Task: estimate the DFT-HSE06 result for an O monovacancy close to the am-Al2O3/beta-Ga2O3(-201) heterointerface (z = 1.0 Å into amorphous Al2O3, with z = 0 at interface 2) (remark: one site in one model; shallow levels aren't counted; a lower structure may be missing).
Answer: stable charge across the gap of β-Ga2O3 2 e